According to DFT-r2SCAN, tetragonal Mn1 N1 Si1 Th1 (P4/nmm, No. 129) has a net spin moment of 0.0 μ_B/atom.
At the DFT-r2SCAN level, Ca2Pd2O5 (Pmc21) shows a ρ$_{calc}$ of 5.56 g/cm³, an energy relative to competing phases of 85 meV atom⁻¹ and a cohesive energy of the solid of 4.69 eV atom⁻¹.
According to PBEsol+DMFT at 300 K with a fixed double counting, paramagnetic, orthorhombic B2 Fe1 Nb1 (Pnma, No. 62) (double counting: fixed, bands: pbesol, kelvin: 300) has a DMFT gap in the paramagnetic phase of 0.0 eV, a DMFT mass enhancement 1/Z of 2.48, a Sommerfeld coefficient γ per formula unit from DMFT of 24.3 mJ/(mol K²), a largest persistent on-site moment along one axis in the paramagnetic DMFT solution of 0.66 μB and a largest single-axis instantaneous local moment from dynamical mean-field theory of 1.88 μB.
According to r2SCAN+rVV10, trigonal Ag4 Bi2 Mg1 (P$\bar{3}$, No. 147) has a ρ$_{calc}$ of 9.04 g/cm³, an energy relative to competing phases of 55 meV atom⁻¹, a cohesive energy of the solid of 2.82 eV atom⁻¹ and a total DOS at the Fermi energy of 0.29 per eV per atom.